Calculated properties

beta-carborundum, boron replacing carbon neighboring a carbon-site vacancy (BC–VC), 3C polytype, charge state +1, point group Cs
functional: HSE06 at r²SCAN's lattice
mean B–Si distance (defect B to 3 Si neighbours): 1.900 angstrom